{"formula": "ordered GeSe₀.₇₅S₀.₂₅", "sg": "P1̄", "case": "Ruᵢ, chemically ordered alloy", "xc": "r2SCAN+rVV10", "remark": "the spin is unsure; a lower state may be missing", "unpaired electron number in the q = +2 state": 0.0, "unpaired electron number in the q = +1 state": 1, "unpaired electron number in the q = -1 state": 1, "unpaired electron number in the q = -2 state": 0.0, "on-site magnetic moment of Ru in the +1 charge state, integrated over the PAW sphere [Bohr magnetons]": 0.29, "on-site magnetic moment of Ru in the -1 charge state, integrated over the PAW sphere [Bohr magnetons]": 0.24}
{"formula": "ordered ZnSe₀.₂₅S₀.₇₅", "sg": "P4̄3m", "case": "Taᵢ, chemically ordered alloy", "xc": "r²SCAN", "remark": "the spin is unsure; a lower state may be missing", "unpaired electron number in the q = +5 state": 0.0, "unpaired electron number in the q = +3 state": 2, "unpaired electron number in the q = +2 state": 3, "unpaired electron number in the q = +1 state": 2, "unpaired electron number in the q = -1 state": 0.0, "on-site magnetic moment of Ta in the +3 charge state, integrated over the PAW sphere [Bohr magnetons]": 1.21}
{"formula": "rhombohedral LiNbO₃", "sg": "R3c", "case": "Ir_{Nb}", "xc": "r²SCAN", "remark": "the spin is unsure", "unpaired electron number in the q = -2 state": 0.0, "on-site magnetic moment of Ir in the +3 charge state, integrated over the PAW sphere [Bohr magnetons]": 0.45, "on-site magnetic moment of Ir in the +2 charge state, integrated over the PAW sphere [Bohr magnetons]": 0.96, "on-site magnetic moment of Ir in the +1 charge state, integrated over the PAW sphere [Bohr magnetons]": 1.49, "on-site magnetic moment of Ir in the 0 charge state, integrated over the PAW sphere [Bohr magnetons]": 1.12, "on-site magnetic moment of Ir in the -1 charge state, integrated over the PAW sphere [Bohr magnetons]": 0.63}
{"formula": "ordered Hf₀.₅Zr₀.₅O₂", "sg": "Cmmm", "case": "Be_{Zr}", "xc": "r²SCAN", "unpaired electron number in the q = +3 state": 1, "unpaired electron number in the q = +2 state": 0.0, "unpaired electron number in the q = -1 state": 1, "unpaired electron number in the q = -2 state": 0.0, "on-site magnetic moment of Be in the +3 charge state, integrated over the PAW sphere [Bohr magnetons]": 0.00}
{"formula": "1T-HfS₂", "case": "Niᵢ", "xc": "r2SCAN+rVV10", "remark": "a lower state may be missing", "unpaired electron number in the q = +2 state": 2, "unpaired electron number in the q = 0 state": 0.0, "on-site magnetic moment of Ni in the +2 charge state, integrated over the PAW sphere [Bohr magnetons]": 1.42}
{"formula": "ordered Mg₀.₅Zn₀.₅O", "sg": "Pmc2₁", "case": "Ru_{Zn}, chemically ordered alloy", "xc": "r²SCAN", "remark": "the spin is unsure", "unpaired electron number in the q = +3 state": 1, "unpaired electron number in the q = +2 state": 0.0, "unpaired electron number in the q = 0 state": 4, "on-site magnetic moment of Ru in the +3 charge state, integrated over the PAW sphere [Bohr magnetons]": 0.70, "on-site magnetic moment of Ru in the 0 charge state, integrated over the PAW sphere [Bohr magnetons]": 3.15}
{"formula": "rhombohedral MoS₂", "case": "Pdᵢ", "xc": "r2SCAN+rVV10", "remark": "a lower state may be missing; the spin is unsure", "unpaired electron number in the q = +1 state": 1, "unpaired electron number in the q = 0 state": 0.0, "on-site magnetic moment of Pd in the +1 charge state, integrated over the PAW sphere [Bohr magnetons]": 0.21}
{"formula": "ordered In₀.₂₅Al₀.₇₅As", "sg": "P4̄3m", "case": "W_{In}, chemically ordered alloy", "xc": "r²SCAN", "remark": "the spin is unsure", "unpaired electron number in the q = +1 state": 2, "on-site magnetic moment of W in the +1 charge state, integrated over the PAW sphere [Bohr magnetons]": 1.65}
{"formula": "ordered AlSb₀.₁₂₅As₀.₈₇₅", "sg": "F4̄3m", "case": "Wᵢ, chemically ordered alloy", "xc": "r²SCAN", "remark": "the spin is unsure; a lower state may be missing", "unpaired electron number in the q = +2 state": 2, "unpaired electron number in the q = +1 state": 1, "unpaired electron number in the q = 0 state": 0.0, "on-site magnetic moment of W in the +2 charge state, integrated over the PAW sphere [Bohr magnetons]": 1.34, "on-site magnetic moment of W in the +1 charge state, integrated over the PAW sphere [Bohr magnetons]": 0.66}
{"formula": "ordered GeSe₀.₂₅S₀.₇₅", "sg": "P1̄", "case": "Niᵢ, chemically ordered alloy", "xc": "r2SCAN+rVV10", "remark": "a lower state may be missing", "unpaired electron number in the q = +1 state": 1, "unpaired electron number in the q = 0 state": 0.0, "unpaired electron number in the q = -2 state": 0.0, "on-site magnetic moment of Ni in the +1 charge state, integrated over the PAW sphere [Bohr magnetons]": 0.53}
{"formula": "cristobalite-like GeSe₂", "sg": "I4̄2d", "case": "Nb_{Ge}", "xc": "r2SCAN+rVV10", "remark": "the spin is unsure", "unpaired electron number in the q = +1 state": 0.0, "unpaired electron number in the q = 0 state": 1, "unpaired electron number in the q = -2 state": 1, "on-site magnetic moment of Nb in the 0 charge state, integrated over the PAW sphere [Bohr magnetons]": 0.63, "on-site magnetic moment of Nb in the -2 charge state, integrated over the PAW sphere [Bohr magnetons]": 0.63}
{"formula": "GaAl3P4", "sg": "P-43m", "case": "Na on Al's site, an ordered alloy", "xc": "r²SCAN", "remark": "the spin is unsure", "unpaired electron number in the q = +1 state": 3, "unpaired electron number in the q = 0 state": 2, "unpaired electron number in the q = -1 state": 1, "unpaired electron number in the q = -2 state": 0.0, "on-site magnetic moment of Na in the +1 charge state, integrated over the PAW sphere [Bohr magnetons]": 0.02, "on-site magnetic moment of Na in the 0 charge state, integrated over the PAW sphere [Bohr magnetons]": 0.02}